Within r2SCAN+rVV10, Cd₄TeSe₃ (P-43m) is found to have an electron effective mass m_n* (density of states) of 0.094 mₑ, an electron effective density of states (Nc) at room temperature of 7.2e+17 per cm³, an energy separation between the two lowest conduction bands of 2.21 eV, a m_h* of 0.72 mₑ, a hole density-of-states effective mass of 2.0 mₑ and an effective DOS N_v (T = 300 K) of 7e+19 per cm³.

Within r2SCAN+rVV10, KRhTe₂ (P-3m1) is found to have an electron effective mass m_n* (density of states) of 1.1 mₑ, an electron effective density of states (Nc) at room temperature of 2.7e+19 per cm³, an energy separation between the two lowest conduction bands of 1.16 eV, a m_h* of 1.7 mₑ, a hole density-of-states effective mass of 2.9 mₑ and an effective DOS N_v (T = 300 K) of 1.2e+20 per cm³.

Within r2SCAN+rVV10, C7H10B2O5 (P-1) is found to have an electron effective mass m_n* (density of states) of 5.0 mₑ, an electron effective density of states (Nc) at room temperature of 2.8e+20 per cm³, an energy separation between the two lowest conduction bands of 0.18 eV, a m_h* of 3.0 mₑ, a hole density-of-states effective mass of 5.1 mₑ and an effective DOS N_v (T = 300 K) of 2.8e+20 per cm³.

Within r2SCAN+rVV10, C₂₄H₃₀Cl₂N₂O₆ (P-1) is found to have an electron effective mass m_n* (density of states) of 5.0 mₑ, an electron effective density of states (Nc) at room temperature of 2.8e+20 per cm³, an energy separation between the two lowest conduction bands of 0.00 eV, a m_h* of 14 mₑ, a hole density-of-states effective mass of 8.6 mₑ and an effective DOS N_v (T = 300 K) of 6.4e+20 per cm³.

Within r2SCAN+rVV10, C₁₂H₁₄MgN₄O₁₀ (P-1) is found to have an electron effective mass m_n* (density of states) of 5.8 mₑ, an electron effective density of states (Nc) at room temperature of 3.5e+20 per cm³, an energy separation between the two lowest conduction bands of 0.18 eV, a m_h* of 14 mₑ, a hole density-of-states effective mass of 15 mₑ and an effective DOS N_v (T = 300 K) of 1.5e+21 per cm³.

SrYAgS3 (P21/m) was studied in r2SCAN, where its electron effective mass m_n* (density of states) equals 0.64 mₑ, its electron effective density of states (Nc) at room temperature equals 1.3e+19 per cm³, its energy separation between the two lowest conduction bands equals 0.43 eV, its m_h* equals 1.2 mₑ, its hole density-of-states effective mass equals 2.6 mₑ and its effective DOS N_v (T = 300 K) equals 1.1e+20 per cm³.

Within r2SCAN, MgThSe3 (Cmcm) is found to have an electron effective mass m_n* (density of states) of 1.4 mₑ, an electron effective density of states (Nc) at room temperature of 4.3e+19 per cm³, an energy separation between the two lowest conduction bands of 0.33 eV, a m_h* of 0.41 mₑ, a hole density-of-states effective mass of 0.52 mₑ and an effective DOS N_v (T = 300 K) of 9.3e+18 per cm³.

Within r2SCAN, TbDyO2(CN2) (P3m1) is found to have an electron effective mass m_n* (density of states) of 0.76 mₑ, an electron effective density of states (Nc) at room temperature of 1.7e+19 per cm³, an energy separation between the two lowest conduction bands of 1.17 eV, a m_h* of 2.9 mₑ, a hole density-of-states effective mass of 7.6 mₑ and an effective DOS N_v (T = 300 K) of 5.3e+20 per cm³.

Gd2O2Te (I4/mmm) was studied in r2SCAN, where its electron effective mass m_n* (density of states) equals 4.8 mₑ, its electron effective density of states (Nc) at room temperature equals 2.6e+20 per cm³, its gap to the next-higher conduction band in the same spin channel equals 0.37 eV, its m_h* equals 0.50 mₑ, its hole density-of-states effective mass equals 3.0 mₑ and its effective DOS N_v (T = 300 K) equals 1.3e+20 per cm³.

Within r2SCAN, YSeS (Immm) is found to have an electron effective mass m_n* (density of states) of 2.3 mₑ, an electron effective density of states (Nc) at room temperature of 8.6e+19 per cm³, an energy separation between the two lowest conduction bands of 1.32 eV, a m_h* of 1.3 mₑ, a hole density-of-states effective mass of 2.3 mₑ and an effective DOS N_v (T = 300 K) of 8.7e+19 per cm³.

Within r2SCAN, LiSr₂CoN₂ (P4₂/mnm) is found to have an electron effective mass m_n* (density of states) of 0.49 mₑ, an electron effective density of states (Nc) at room temperature of 8.7e+18 per cm³, a gap to the next-higher conduction band in the same spin channel of 0.50 eV, an exchange splitting between the conduction band minima of the two spin channels of 0.12 eV, a m_h* of 7.5 mₑ and a hole density-of-states effective mass of 7.5 mₑ.

ReP₃ (Pnma) was studied in r2SCAN, where its electron effective mass m_n* (density of states) equals 1.1 mₑ, its electron effective density of states (Nc) at room temperature equals 2.8e+19 per cm³, its energy separation between the two lowest conduction bands equals 0.08 eV, its m_h* equals 0.56 mₑ, its hole density-of-states effective mass equals 0.58 mₑ and its effective DOS N_v (T = 300 K) equals 1.1e+19 per cm³.